| formula | symmetry | functional | result |
|---|---|---|---|
| InZrSc2 | P4/mmm, no. 123 | LDA | electronic density of states near the Fermi level (within about 0.4 eV) 0.955 states/eV per atom |
| InTa3 | Pm-3n, no. 223 | HSE06 | atomic volume 19 Å³ per atom |